formula & space group & functional & remark & mixing enthalpy with respect to F-43m SiSn and F-43m SiGe [meV atom⁻¹] \\
\hline
Ge1 Si2 Sn1 & P-4m2, #115 & WC & doubtful: it includes the strain energy of another functional's geometry & 34.05 \\